Within r²SCAN, an In atom (neighbours O at 2.07, 2.09, 2.18, 2.23 and 2.59 Å; H at 1.83 Å; nearest metal Ga at 3.11 Å; 1.83 Å from the defect) at interstitial H (charge -1; as H on metal; nearest metals In at 1.8 Å, Zn at 2.0 Å, In at 2.2 Å, In at 2.7 Å and Zn at 2.8 Å) in amorphous InGaZnO4 (remark: not checked against measurements; a learned potential made the glass; usually not the lowest form at this charge; without the cell's charged background, about 0.2 eV higher per unit of positive charge; with the core hole its sign may differ) is found to have an initial-state In 1s core-level binding energy shift relative to the In average in the defect-free film of -0.35 eV and a change in the atom's initial-state In 1s binding energy on introducing the defect of -0.27 eV.